Calculated properties

sinoite (Si2N2O), hydrogen in an interstitial position (H(i)), overall spin moment 1 μB when the defect charge is 0, 0 μB when it is -1; HSE06 + one-dimensional multiphonon theory (remark: one charge is never the lowest (negative U); one vibration describes it poorly; depends on where the coupling is taken; such values missed their lab check badly, and real capture can be far faster); direct multiphonon-emission cross section for conduction-band electron capture at 300 K, q = 0: 4.5e-16 cm²; direct multiphonon-emission cross section for conduction-band electron capture at 150 K, q = 0: 5.4e-16 cm²; direct multiphonon-emission cross section for conduction-band electron capture at 450 K, q = 0: 5e-16 cm²; direct multiphonon electron capture coefficient at 300 K for the defect in charge state 0: 7.7e-09 cm³/s; local Arrhenius activation energy of the electron-capture cross-section σn at about 300 K, trap charge 0 before capture: 0.00 eV
amorphous InGaZnO4 (cooled at 3 K/ps), Zn atom (bonded to 4 O; 2.87 Å from the defect) at an O vacancy holding two H (charge 0; as two H on metals; the missing O was bonded to 2 In, 1 Ga and 1 Zn; nearest metals Ga at 1.7 Å, Zn at 2.0 Å, In at 2.2 Å, In at 2.6 Å and Zn at 3.3 Å); r²SCAN (remark: such values missed their lab check; a learned potential made the glass); ⁶⁷Zn quadrupole coupling constant (C_Q): 17.4 MHz; ηQ: 0.53
free-standing rock-salt (Fm-3m) AlN(100) slab with 9 cation layers, bare surfaces; LDA on r2SCAN+rVV10 geometries (remark: not checked against measurements); γ_surf (mean of both faces): 1.71 J m⁻²; E − E_bulk(wurtzite, P63mc): 380.6 meV per cation; energy of the crystal that it was cut from relative to the bulk wurtzite (P63mc) phase: 188.1 meV per cation; size of the vacuum-level shift from one face to the other: 0.00 eV
elementary step PF2O* + * → PF2* + O* on Ir(111); rev-vdW-DF2 (remark: this method missed its lab check); energy barrier for the surface reaction from the adsorbed initial state: 1.79 eV
reaction Ni(Cp)* → Ni* + (Cp)* on Al/Ni-terminated NiAl(110) precovered with 2.1 I per nm², lateral cell area: 0.94 nm²; harmonic transition-state theory on r2SCAN+rVV10//rev-vdW-DF2 (remark: the same calculation in rev-vdW-DF2 missed its lab check on clean surfaces' barriers; only an estimate, as no saddle converged); log10(k1/s⁻¹), forward step, T = 200 °C: -6.6; log10(k1/s⁻¹), forward step, T = 300 °C: -3.2; log10(k1/s⁻¹), forward step, T = 400 °C: -0.8; log10 of the reverse rate constant in s⁻¹ at 300 °C, per site at unit coverages: 6.8
orthorhombic ZrAl (#63), complex of one Zr atom on an Al site and one Al vacancy; r2SCAN + transition-state theory with r2SCAN vibrations (remark: this method missed its lab check on diffusion in compounds; a lower path may exist; uses lower magnetic states in which it wasn't relaxed); log₁₀ of the defect's own diffusivity parallel to b (cm²/s, not multiplied by defect concentration) at 300 °C: -23.1
amorphous Si3N4, surface groups: 4.3 NH2/nm² + 4.3 NH/nm², reaction N-H* + MoO2Cl2 → N-MoO2Cl* + HCl at a full inhibitor layer of 1,2-ethanedithiol (bound by ethanedithiol + NH2* → C2H5S2* + NH3; 3.4 per nm²), less one molecule per cell,, 1.16 nm² periodic slab, gas held at 10 Pa; transition-state theory on optB88-vdW//r2SCAN+rVV10 (remark: not checked against measurements; an unconfirmed saddle; its edge-sharing tetrahedra may be unusually reactive; one patch of a glass that a learned potential made; the reference layer relaxed to a lower form; the slab has a lower form; with estimated vibrations); decadic logarithm of the rate coefficient in s⁻¹ for reaction out of the adsorbed state at 400 °C: 5.7
aqueous cleavage of the Si-O bond of Si(OH)3-OH by two HF, with 3 extra water molecules treated explicitly, 1 mol L⁻¹ preassembled etchant, via an associative pathway; DLPNO-CCSD(T)/CBS//B3LYP-D4 plus ωB97M-V/SMD solvation (remark: this method missed its lab check); Gibbs energy of activation at 25 °C taken as the largest increase from the reactants or any preceding minimum: 64.9 kJ/mol; log10 of the Eyring rate constant per bond (s⁻¹) at 25 °C and 1 M preassociated etchant: 1.4